At the HSE06 level, hexagonal wurtzite ZnO having Na on 8.33% of its cation sites and compensating vacancies on 4.17% of its O sites (zero stress, one Zn44Na4O46 special quasirandom structure (SQS)) (remark: the same calculation in r2SCAN+rVV10 missed its lab check) shows an ε∞,⊥ of 3.58 and a high-frequency dielectric constant parallel to the c axis of 3.64. According to HSE06, Ca-Sn co-doped wurtzite AlN with 25% Ca and 25% Sn on the cation sites (zero stress, one Al24Ca12Sn12N48 special quasirandom structure (SQS)) (remark: the same calculation in r2SCAN+rVV10 missed its lab check) has an ε∞,⊥ of 4.96 and a high-frequency dielectric constant parallel to the c axis of 5.11.